r²SCAN predicts that W2IrPt in P2/m (2 + 2 superlattice) has a DOS within ~0.4 eV of EF of 0.488 states/eV per atom.
DFT-LDA predicts that trigonal Zr₂C in No. 164 has a DOS within ~0.4 eV of EF of 0.861 states/eV per atom.
DFT-LDA gives trigonal Ag₂Pt in No. 164 a DOS within ~0.4 eV of EF of 0.351 states/eV per atom.
r²SCAN gives trigonal TiNb in No. 164 (4 + 4 superlattice) a DOS within ~0.4 eV of EF of 1.284 states/eV per atom.
MS-PBEl predicts that orthorhombic CaNiPdGeSi in No. 28 (2 + 2 superlattice) has a DOS within ~0.4 eV of EF of 0.496 states/eV per atom.
r²SCAN gives tetragonal CoSnPb in No. 127 (1 + 1 superlattice) a DOS within ~0.4 eV of EF of 0.695 states/eV per atom.
DFT-LDA gives cubic WRe₄Al in No. 216 a DOS within ~0.4 eV of EF of 0.821 states/eV per atom.
HSE predicts that rhombohedral TaRhCuNi₃ in No. 160 has a DOS within ~0.4 eV of EF of 0.529 states/eV per atom.